DFT results

With DFT-r2SCAN, we obtain for Ni9InSb2 (P4/mmm) a nearest-neighbour bond length d(Ni–Sb) of 2.57 Å, a distance between nearest nickel atoms of 2.58 Å and a nearest-neighbour bond length d(Ni–In) of 2.61 Å. Calculations on Sr2V2O7 (Cmc21) with DFT-r2SCAN yield a nearest-neighbour bond length d(V–O) of 1.65 Å and a nearest-neighbour bond length d(Sr–O) of 2.44 Å. Calculations on Ce2ZrS5 (Pnma) with DFT-r2SCAN yield a nearest-neighbour bond length d(Zr–S) of 2.56 Å and a nearest-neighbour bond length d(Ce–S) of 2.89 Å. With r²SCAN+rVV10, we obtain for C11H12Cl2 (P-1) a nearest-neighbour bond length d(C–H) of 1.08 Å, a distance between nearest carbon atoms of 1.46 Å and a nearest-neighbour bond length d(C–Cl) of 1.77 Å. With r²SCAN+U, we obtain for MgCrSi2O6 (Pbca) a nearest-neighbour bond length d(Si–O) of 1.60 Å, a nearest-neighbour bond length d(Cr–O) of 2.03 Å and a nearest-neighbour bond length d(Mg–O) of 2.04 Å. With DFT-r2SCAN, we obtain for Nb9Ta2 (C2/m) a distance between nearest niobium atoms of 2.83 Å and a nearest-neighbour bond length d(Ta–Nb) of 2.84 Å. With DFT-r2SCAN, we obtain for ReKF5 (C2/c) a nearest-neighbour bond length d(Re–F) of 1.93 Å and a nearest-neighbour bond length d(K–F) of 2.58 Å. With r²SCAN+rVV10, we obtain for C10H24N2O4 (C2/m) a nearest-neighbour bond length d(H–N) of 1.04 Å, a nearest-neighbour bond length d(C–H) of 1.09 Å, a nearest-neighbour bond length d(C–O) of 1.25 Å and a nearest-neighbour bond length d(C–N) of 1.50 Å. With DFT-r2SCAN, we obtain for ZnRh6Ni (C2/m) a nearest-neighbour bond length d(Ni–Rh) of 2.63 Å, a distance between nearest rhodium atoms of 2.63 Å and a nearest-neighbour bond length d(Rh–Zn) of 2.66 Å. Calculations on Mn5CuCl12 (C2/m) with r²SCAN+U+rVV10 yield a nearest-neighbour bond length d(Cu–Cl) of 2.35 Å and a nearest-neighbour bond length d(Mn–Cl) of 2.48 Å. With DFT-r2SCAN, we obtain for Ti9O2N4 (P-3c1) a nearest-neighbour bond length d(Ti–N) of 2.05 Å and a nearest-neighbour bond length d(Ti–O) of 2.10 Å. Calculations on CoLaSi3 (Cmmm) with DFT-r2SCAN yield a nearest-neighbour bond length d(Co–Si) of 2.29 Å and a nearest-neighbour bond length d(La–Si) of 3.07 Å. With r²SCAN+rVV10, we obtain for HfTlKTe3 (P2_1/m) a nearest-neighbour bond length d(Hf–Te) of 2.78 Å, a nearest-neighbour bond length d(Tl–Te) of 3.26 Å and a nearest-neighbour bond length d(K–Te) of 3.47 Å. With r²SCAN+U+rVV10, we obtain for Mn2AgRbBr6 (C2/c) a nearest-neighbour bond length d(Mn–Br) of 2.49 Å, a nearest-neighbour bond length d(Ag–Br) of 2.63 Å and a nearest-neighbour bond length d(Rb–Br) of 3.28 Å. Calculations on TmPtAl (Pnma) with DFT-r2SCAN yield a nearest-neighbour bond length d(Pt–Al) of 2.57 Å and a nearest-neighbour bond length d(Tm–Pt) of 2.81 Å. Calculations on NiZr3S6 (P-31c) with DFT-r2SCAN yield a nearest-neighbour bond length d(Ni–S) of 2.45 Å and a nearest-neighbour bond length d(Zr–S) of 2.55 Å. With DFT-r2SCAN, we obtain for BiAu4 (Imma) a distance between nearest gold atoms of 2.78 Å and a nearest-neighbour bond length d(Au–Bi) of 3.01 Å. Calculations on Cu3Pt4Ge (I4/mmm) with DFT-r2SCAN yield a nearest-neighbour bond length d(Pt–Cu) of 2.62 Å and a nearest-neighbour bond length d(Pt–Ge) of 2.62 Å. With DFT-r2SCAN, we obtain for Ag2ZnAlS4 (I-4) a nearest-neighbour bond length d(Al–S) of 2.26 Å, a nearest-neighbour bond length d(Zn–S) of 2.33 Å and a nearest-neighbour bond length d(Ag–S) of 2.51 Å. With r²SCAN+U, we obtain for ZnCoP2O7 (C2) a nearest-neighbour bond length d(P–O) of 1.52 Å, a nearest-neighbour bond length d(Zn–O) of 2.04 Å and a nearest-neighbour bond length d(Co–O) of 2.05 Å. Calculations on BiCu2Pd5 (I4/mmm) with DFT-r2SCAN yield a nearest-neighbour bond length d(Pd–Cu) of 2.58 Å, a nearest-neighbour bond length d(Pd–Bi) of 2.88 Å and a distance between nearest palladium atoms of 2.88 Å. With DFT-r2SCAN, we obtain for V2Co3Zn2 (R-3m) a nearest-neighbour bond length d(V–Co) of 2.29 Å and a nearest-neighbour bond length d(Co–Zn) of 2.47 Å. With DFT-r2SCAN, we obtain for ZnRh2Sc2 (Immm) a nearest-neighbour bond length d(Rh–Zn) of 2.52 Å and a nearest-neighbour bond length d(Sc–Rh) of 2.69 Å. Calculations on Y3Pt4Si6 (P21/m) with DFT-r2SCAN yield a nearest-neighbour bond length d(Pt–Si) of 2.37 Å and a nearest-neighbour bond length d(Y–Si) of 2.96 Å. Calculations on C13H20ClGaN2O2 (P-1) with r²SCAN+rVV10 yield a nearest-neighbour bond length d(H–C) of 1.08 Å, a nearest-neighbour bond length d(C–O) of 1.29 Å, a nearest-neighbour bond length d(N–C) of 1.32 Å, a nearest-neighbour bond length d(Ga–O) of 1.89 Å and a nearest-neighbour bond length d(Ga–Cl) of 2.24 Å. With DFT-r2SCAN, we obtain for KC2N3 (P2_1/c) a nearest-neighbour bond length d(C–N) of 1.17 Å and a nearest-neighbour bond length d(K–N) of 2.76 Å. Calculations on RuK2RbO4 (I-4) with DFT-r2SCAN yield a nearest-neighbour bond length d(Ru–O) of 1.82 Å, a nearest-neighbour bond length d(K–O) of 2.59 Å and a nearest-neighbour bond length d(Rb–O) of 2.74 Å. Calculations on Zn4Ni15Mn (P4/mmm) with DFT-r2SCAN yield a distance between nearest nickel atoms of 2.49 Å, a nearest-neighbour bond length d(Ni–Zn) of 2.49 Å and a nearest-neighbour bond length d(Mn–Ni) of 2.50 Å. Calculations on MoKCs2F6 (Fm-3m) with r²SCAN+U yield a nearest-neighbour bond length d(Mo–F) of 2.07 Å, a nearest-neighbour bond length d(K–F) of 2.54 Å and a nearest-neighbour bond length d(Cs–F) of 3.27 Å. With DFT-r2SCAN, we obtain for GaPd8Te2 (C2/m) a nearest-neighbour bond length d(Pd–Ga) of 2.56 Å and a nearest-neighbour bond length d(Pd–Te) of 2.63 Å. With DFT-r2SCAN, we obtain for DyOsB2 (Pnma) a distance between nearest boron atoms of 1.78 Å, a nearest-neighbour bond length d(Os–B) of 2.23 Å and a nearest-neighbour bond length d(Dy–B) of 2.61 Å. Calculations on Pt2Pd4Y2B (P4/mmm) with DFT-r2SCAN yield a nearest-neighbour bond length d(Pt–B) of 2.08 Å, a nearest-neighbour bond length d(Pd–B) of 2.14 Å and a nearest-neighbour bond length d(Y–Pd) of 2.88 Å.